{"formula": "YScAlInN₄", "sg": "Cm, monoclinic", "case": "+2.4% [001] uniaxial strain, lateral dimensions fixed", "xc": "r2SCAN", "nearest-neighbor distance averaged over all atoms [Å]": 2.139, "distance from aluminum to the closest atom in its first coordination shell [Å]": 1.922, "largest Al–ligand distance in the first coordination shell [Å]": 2.169}
{"formula": "FePt2Ni9", "sg": "Cmmm", "xc": "PBEsol", "remark": "doubtful: it includes the strain energy of another functional's geometry", "ΔEf [eV atom⁻¹]": 0.0}
{"formula": "Rb₂NaBiF₆", "sg": "P4/mmm, tetragonal", "xc": "PBEsol", "mass per unit volume [g/cc]": 4.471, "nearest-neighbor distance averaged over all atoms [Å]": 2.357, "lattice parameter a [Å]": 4.522, "unit-cell edge length c [Å]": 9.389, "average distance from the Rb site to its 17 nearest neighbors [Å]": 3.374}
{"formula": "Tl₂CoCrF₇", "sg": "Imma, orthorhombic", "xc": "r2SCAN", "magnetic moment per atom [μ_B/atom]": 0.3}
{"formula": "rhombohedral potassium metaniobate", "sg": "R3m, rhombohedral", "xc": "GW (G0W0@LDA)", "theoretical band gap [eV]": 3.6}
{"formula": "stannite-type copper cadmium tin selenide", "case": "ε_biax = +2% in the (001) plane", "xc": "PBE", "remark": "doubtful", "strain perpendicular to the (001) plane [%]": -2.555}
{"formula": "Si₄CSn₃", "sg": "Pm, monoclinic", "case": "+1.6% [100] uniaxial strain", "xc": "r2SCAN", "lattice parameter a [Å]": 5.739, "b [Å]": 3.855, "unit-cell edge length c [Å]": 7.994, "mass per unit volume [g/cc]": 4.511, "nearest-neighbor distance averaged over all atoms [Å]": 2.244, "distance from silicon to the closest atom in its first coordination shell [Å]": 1.909}
{"formula": "Sr₂HfPbO₆", "sg": "P4/mmm, tetragonal", "xc": "SevenNet-0 (machine-learned potential)", "softest optical mode frequency at q = 0 (negative if unstable) [1/cm]": -172.9}
{"formula": "Ta2V2C3Si", "sg": "R3m", "xc": "PBE", "mean density of states in a window of roughly ±0.2 eV centred on EF [states/eV per atom]": 0.604}
{"formula": "YLuO₃", "sg": "P3m1, trigonal", "case": "ε_biax = -1.5% in the (0001) plane", "xc": "PBE", "softest optical mode frequency at q = 0 (negative if unstable) [1/cm]": 114.2, "relative permittivity εr (electronic contribution, averaged over directions)": 4.465, "orientationally averaged refractive index in the long-wavelength limit": 2.113, "ne − no": -0.059}
{"formula": "In₂AlSb₃", "sg": "P3m1, trigonal", "case": "+1% [112̄0] uniaxial strain", "xc": "LDA", "average lateral strain [%]": -0.279}
{"formula": "rubidium bichromate", "sg": "C2/c, monoclinic", "case": "+3% [010] uniaxial strain", "xc": "LDA", "remark": "doubtful", "effective mass of electrons [m0]": 6.47}
{"formula": "2H-AgCoO2", "sg": "P63/mmc", "case": "+2.25% biaxial strain in the (0001) plane, other dimensions held", "xc": "SevenNet-0 (machine-learned potential)", "softest optical mode frequency at q = 0 (negative if unstable) [1/cm]": 39.94}
{"formula": "Ga3AlAs4", "sg": "P3m1", "case": "+3.6% uniaxial strain along [0001]", "xc": "PBEsol", "strain-induced change in total energy [meV atom⁻¹]": 12.26, "axial stress under uniaxial loading (tensile positive) [GPa]": 4.713}
{"formula": "TaMoN₂", "sg": "C2/m, monoclinic", "case": "-2.4% [010] uniaxial strain", "xc": "PBE", "atomic volume [A^3/atom]": 10}
{"formula": "pyrochlore yttrium hafnate", "sg": "Fd3̄m, cubic", "case": "-0.5% [110] uniaxial strain", "xc": "PBE", "atomic volume [A^3/atom]": 13}